Simulation summary

| crystal | space group | functional | remark | result |
|---|---|---|---|---|
| La3Pd3Au | C2/m, #12 | r²SCAN | - | principal EFG component Vzz at the Au site 20.8 ×10²¹ V/m²; electric field gradient asymmetry η at the gold nucleus 0.95; absolute value of the nuclear quadrupole coupling constant of gold 275 MHz; highest zero-field quadrupole resonance frequency of the Au nuclei 157 MHz |
| SrHgF6 | R-3m, #166 | r²SCAN | - | principal EFG component Vzz at the Hg site -10.8 ×10²¹ V/m²; electric field gradient asymmetry η at the mercury nucleus 0.00 |
| V5Ni | Cmmm | r²SCAN | - | C11 284 GPa |
| CaIrO4 | P21 | r²SCAN | - | 3d-projected local density of states at the Fermi level per eV per calcium atom 0.009; 5d-projected local density of states at the Fermi level per eV per iridium atom 0.20; 2p-projected local density of states at the Fermi level per eV per oxygen atom 0.078 |
| non-crystalline Ge-Se-In (38 at.% Se and 16 at.% In, balance Ge) | - | r²SCAN with HSE06's shift | a learned potential made the glass; this method failed a lab check: Tauc gap, between like materials | theoretical Tauc gap 0.456 eV |
| LaCo2Zn | Pmma, #51 | r²SCAN + spin-orbit coupling | - | magnetocrystalline anisotropy constant 0.51 MJ/m³; magnetic anisotropy ΔE 0.11 meV per magnetic atom; μ₀H_a 2.6 T; magnetic hardness parameter 1.63; upper limit of the energy product 48 kJ/m³ |
| LuNpON | Pmma, #51 | r²SCAN | - | mean Lu Bader volume 13.8 Å³; mean Np Bader volume 23.5 Å³; mean O Bader volume 13.0 Å³; mean N Bader volume 16.8 Å³ |
| RaFe2Se4 | I4/m | r²SCAN + spin-orbit coupling | - | μ_orb of Fe (spins ∥ a) 0.071 μ_B |